DFT results

crystal & space group & system & theory & result \\
\hline
InAgTeS & I2$_1$2$_1$2$_1$, #24 & +1% uniaxial deformation along [100] & DFT-r2SCAN & d$_{max}$ from Te to its first coordination shell 2.808 angstrom; mean transverse strain ε$_{trans}$ -0.389 % \\
ordered Mg$_{0.25}$Hg$_{0.5}$Zn$_{0.25}$Te & Pmm2, #25 & -3% uniaxial deformation along [001] & DFT-HSE06 & d$_{max}$ from Te to its first coordination shell 2.837 angstrom; mean transverse strain ε$_{trans}$ 1.172 % \\
ordered PtSSe$_{0.5}$Te$_{0.5}$ & P2$_1$/m, #11 & P = 2 GPa & r2SCAN+D3(BJ) & d$_{max}$ from Te to its first coordination shell 2.660 angstrom; ΔV/V$_0$ -6.465 % \\
Cu$_2$Te & Cmcm, #63 & (010) plane strained biaxially by +1% & r2SCAN+D3(BJ) & d$_{max}$ from Te to its first coordination shell 2.543 angstrom; lattice strain Δd/d$_0$ of the (010) planes -1.052 % \\
CdCu$_2$GeSe$_2$Te$_2$ & Fmm2, #42 & - & DFT-r2SCAN & d$_{max}$ from Te to its first coordination shell 2.811 angstrom \\
TeSeO$_4$ & Ima2, #46 & - & DFT-r2SCAN & d$_{max}$ from Te to its first coordination shell 2.225 angstrom \\
Ge3SeTe2 & Pmmn & +1.2% uniaxial strain along [100] & DFT-r2SCAN & d$_{max}$ from Te to its first coordination shell 3.140 angstrom; mean transverse strain ε$_{trans}$ -0.183 % \\
ReMoS$_2$Te$_2$ & Imm2, #44 & (001) plane strained biaxially by -0.8% & DFT-r2SCAN & d$_{max}$ from Te to its first coordination shell 2.895 angstrom; lattice strain Δd/d$_0$ of the (001) planes 0.838 % \\
Hf$_3$Se$_4$Te$_2$ & C2/m, #12 & P = 1.5 GPa & r2SCAN+D3(BJ) & d$_{max}$ from Te to its first coordination shell 2.863 angstrom; ΔV/V$_0$ -4.672 % \\
CdMg$_2$S$_2$Te & Cmc2$_1$, #36 & (001) plane strained biaxially by +4.5% & DFT-HSE06 & d$_{max}$ from Te to its first coordination shell 2.895 angstrom; lattice strain Δd/d$_0$ of the (001) planes -4.118 % \\
Sr2Ca4SeTe5 & C2/m & -2% uniaxial strain along [010] & DFT-HSE06 & d$_{max}$ from Te to its first coordination shell 3.308 angstrom; mean transverse strain ε$_{trans}$ 0.527 % \\
ZrTeSe4 & C2/m & -3% biaxial strain in the (100) plane & HSE06+D3 & d$_{max}$ from Te to its first coordination shell 2.743 angstrom; lattice strain Δd/d$_0$ of the (100) planes 1.710 % \\
W2MoS4Te2 & Cm & +1% uniaxial strain along [010] & r2SCAN+D3(BJ) & d$_{max}$ from Te to its first coordination shell 2.714 angstrom; mean transverse strain ε$_{trans}$ -0.195 % \\
Cd6S2SeTe3 & Cm & +2% biaxial strain in the (001) plane & DFT-r2SCAN & d$_{max}$ from Te to its first coordination shell 2.869 angstrom; lattice strain Δd/d$_0$ of the (001) planes -2.631 % \\
SnZrTe$_4$ & Cmc2$_1$, #36 & +1.5% uniaxial deformation along [010] & HSE06+D3 & d$_{max}$ from Te to its first coordination shell 3.076 angstrom \\
ZnTe & Pnma & - & DFT-r2SCAN & d$_{max}$ from Te to its first coordination shell 2.617 angstrom \\
C$_{10}$H$_{10}$O$_4$Te$_2$ & P-1, #2 & P = 0.5 GPa & HSE06+D3 & d$_{max}$ from Te to its first coordination shell 2.139 angstrom; ΔV/V$_0$ -4.023 % \\
ZrSeTe & P2$_1$/m, #11 & P = 4 GPa & r2SCAN+D3(BJ) & d$_{max}$ from Te to its first coordination shell 2.870 angstrom; ΔV/V$_0$ -10.56 % \\
PbCs$_2$Te$_2$ & Ibam, #72 & - & DFT-HSE06 & d$_{max}$ from Te to its first coordination shell 3.153 angstrom \\
ordered GeSe$_{0.25}$Te$_{0.75}$ & Pm, #6 & +0.8% uniaxial deformation along [100] & r2SCAN+rVV10 & d$_{max}$ from Te to its first coordination shell 3.356 angstrom; mean transverse strain ε$_{trans}$ 0.326 % \\
SnCu$_2$Te$_3$ & Cc, #9 & -1% uniaxial deformation along [001] & DFT-r2SCAN & d$_{max}$ from Te to its first coordination shell 2.864 angstrom; mean transverse strain ε$_{trans}$ 0.300 % \\
TiCu$_2$SeTe$_2$ & Cmc2$_1$, #36 & -1% uniaxial deformation along [010] & DFT-r2SCAN & d$_{max}$ from Te to its first coordination shell 2.900 angstrom \\
Zn3Hg2S4Te & Imm2 & -1.6% biaxial strain in the (001) plane & DFT-r2SCAN & d$_{max}$ from Te to its first coordination shell 2.781 angstrom; lattice strain Δd/d$_0$ of the (001) planes 2.109 % \\
Cd$_3$GeS$_3$Te & Amm2, #38 & - & DFT-HSE06 & d$_{max}$ from Te to its first coordination shell 2.868 angstrom \\
ordered PdTe$_{0.5}$Se$_{0.5}$S & P1, #1 & (001) plane strained biaxially by -0.5% & DFT-r2SCAN & d$_{max}$ from Te to its first coordination shell 2.584 angstrom; lattice strain Δd/d$_0$ of the (001) planes 0.944 % \\
ordered PtGeTe$_{0.5}$Se$_{0.5}$ & P2$_1$, #4 & +2% uniaxial deformation along [010] & DFT-HSE06 & d$_{max}$ from Te to its first coordination shell 2.655 angstrom; mean transverse strain ε$_{trans}$ -0.383 % \\
InSbTe$_2$ & C2/m, #12 & P = 1 GPa & DFT-r2SCAN & d$_{max}$ from Te to its first coordination shell 3.509 angstrom; ΔV/V$_0$ -3.759 % \\
CuPtPTe$_2$ & Cmc2$_1$, #36 & (100) plane strained biaxially by +2% & DFT-r2SCAN & d$_{max}$ from Te to its first coordination shell 2.741 angstrom; lattice strain Δd/d$_0$ of the (100) planes -1.717 % \\
Sc8Te3Se9 & C2 & +4.5% biaxial strain in the (010) plane & DFT-HSE06 & d$_{max}$ from Te to its first coordination shell 3.025 angstrom; lattice strain Δd/d$_0$ of the (010) planes -2.549 % \\
ordered Mg$_{0.5}$Cd$_{0.5}$Te & Amm2, #38 & +2% uniaxial deformation along [010] & DFT-HSE06 & d$_{max}$ from Te to its first coordination shell 2.939 angstrom; mean transverse strain ε$_{trans}$ -0.562 % \\
ordered HfSSe$_{0.5}$Te$_{0.5}$ & Cm, #8 & P = 2 GPa & r2SCAN+D3(BJ) & d$_{max}$ from Te to its first coordination shell 2.857 angstrom; ΔV/V$_0$ -5.696 % \\
ordered Zr$_{0.75}$Hf$_{0.25}$Se$_{0.5}$Te$_{1.5}$ & P2/m, #10 & (010) plane strained biaxially by -2.4% & r2SCAN+rVV10 & d$_{max}$ from Te to its first coordination shell 2.924 angstrom; lattice strain Δd/d$_0$ of the (010) planes 0.842 % \\